Calculated properties

When Gd-doped polar orthorhombic ZrO2 (Pca2₁) with Gd on 6.25% of cation sites and charge-compensating vacancies on 1.56% of O sites (on a (001) polar-phase template at +1% epitaxial strain, in its own energetically favored orientation, one Zr30Gd2O63 quasirandom configuration) is calculated with LDA (remark: not checked against measurements), the film energy relative to the polar orthorhombic phase (Pca2_1) film is -4.9 meV per formula unit. When a parallel bilayer of MgCl2 on H-MoTe2 in AbA AbC stacking (sites lettered from the bottom, anions in capitals, strained to a common lattice) is calculated with HSE06-D3(BJ) on r2SCAN+rVV10 geometries (remark: not checked against measurements; sensitive to the layer spacing, which this method didn't relax), the relative stacking energy (AbA BcA set to zero) is 80.96 meV per unit cell. When a shorted capacitor of wurtzite Al0.67Sc0.33N (0001) between Ti-ended TiN(111) electrodes (8 cation planes thick, ordered alloy with zigzag chains of the rarer cation, rock-salt TiN strained to fit the film, abrupt single-domain model, with 1 N added for each outermost cation at its top interface) is calculated with LDA on r2SCAN+rVV10 geometries (remark: not checked against measurements; the electrode is strained by up to 5.6%; an electrode reconstructed; such voltages were far off in lab checks, mostly with the wrong sign), the V_bi at D = 0 (top electron barrier minus bottom) is 0.84 V. When the electron-induced dipolar dissociation of gaseous HfClBr3 into Br⁻ and HfClBr2⁺ is calculated with r2SCAN-D4//ωB97X-D3(BJ) (remark: not checked against measurements), the thermochemical reaction threshold ΔE(0 K) is 8.88 eV. We ran HSE06 on a bismuth atom occupying a gallium lattice site (Bi_Ga) in ordered Ga0.125Al0.875N in Cm, No. 8 (ordered alloy, chemical potentials referenced to the elemental phases) (remark: not checked against measurements) and found that its defect formation energy E^f for a mid-gap Fermi level is 6.00 eV, its thermodynamically stable charge state at E_F = E_VBM + E_g/2 is 1 e, its charge-state +2 formation energy (E_F at the VB maximum) is 1.44 eV, its charge-state +1 formation energy (E_F at the VB maximum) is 3.38 eV, its charge-state 0 formation energy (E_F at the VB maximum) is 6.00 eV and its charge-state -1 formation energy (E_F at the VB maximum) is 10.74 eV. When a boron atom occupying a carbon lattice site neighboring oxygen at an interstitial site (B_C–O_i) in 4H-SiC (4H polytype, charge 0, spin 1/2, on the hexagonal site of C, about Cs symmetry, nucleus: B with 1 O at 1.40 Å and 3 Si at 1.89 to 2.09 Å, part of the defect and with the most spin) is calculated with DD-PBE0 on HSE06 geometries (remark: this charge is never the stable one), the ¹¹B Fermi contact term A_iso is 24.7 MHz, the b(¹¹B) (A∥ = a + 2b) is 29.6 MHz, the ¹¹B nuclear quadrupole coupling eQV_zz/h is -2.48 MHz and the net unpaired spin inside the atomic Voronoi polyhedron is 0.422 electrons. We ran HSE06 (relaxed in HSE06) on a peroxide defect (q = +2) formed by hole self-trapping in amorphous In-Zn oxide with In:Zn = 2:1 (on atoms within a few Å of an O site at the top of the valence band, originally bonded to Zn at 1.89 Å, In at 2.05 Å, Zn at 2.10 Å, In at 2.19 Å, Fermi level at the conduction band minimum, against the perfect film) (remark: a learned potential made the glass; not checked against measurements, and a related check on crystals missed; one site in one model; includes a lasting rearrangement of the glass) and found that its defect formation energy, q = +2 is 2.39 eV. We ran PBEsol ΔSCF on r2SCAN+rVV10 geometries on a C atom (in C14H17Ru; bonded to H, 2 C and Ru, and to Ru of the surface; one of 2 alike) of the adsorbed product of the step Ru(EtCp)2 → C14H17Ru* + H* (Ru(EtCp)2 dissociates at a C-H bond of an ethyl's CH3) on uncovered (0001) face of ruthenium (areal coverage of 0.99 per square nanometer) (remark: not checked against measurements; the product may have lower forms) and found that its C 1s binding energy shift relative to C bonded to H, 2 C and Ru in gas-phase Ru(EtCp)2 (1.43, 1.43 and 2.18 Å from its heavy neighbors), with the adsorbate-free surface's work function added is 0.42 eV.